Crystal & Space group & System & Functional & Remark & Result \\
\hline
InAl$_3$As$_4$ & P$\bar{4}$3m & Fe substitutional on Al, chemically ordered alloy & DD-RSH-CAM & - & nearest-neighbor Fe-As distance (charge state 0) 2.49 Å; Δr(Fe) from the lattice site, q = 0 0.00 Å; nearest-neighbor Fe-As distance (charge state -1) 2.53 Å; Δr(Fe) from the lattice site, q = -1 0.00 Å \\
MgZnSe2 & P-4m2 & Ga on Zn's site, an ordered alloy & DD-RSH-CAM & a lower state may be missing; a further charge may be stable; this method missed its lab check & highest stable charge q 1 e; lowest stable net charge -1 e \\
an extra Au atom in organosilicate glass (SiCOH) with CH2 as a quarter of its bridges & - & charge 0, mean over cells' lowest sites & r2SCAN+rVV10 on r2SCAN geometries & not checked against measurements; the glass is a bond-switching model & solution energy with bulk gold as the reference state 3.01 eV; E$_{sol}$ vs. isolated Au atom -0.81 eV \\
adsorbed N atom on O-precovered Ru(0001), O precoverage 9.8 × 10¹⁴ cm⁻² & - & supercell area of 1.02 nm² & rev-vdW-DF2 & this method missed its lab check on clean surfaces & reaction energy of formation from gaseous NH$_3$ and gaseous H$_2$ 0.91 eV; change in adsorption energy relative to the clean surface (positive = weaker binding) 1.28 eV \\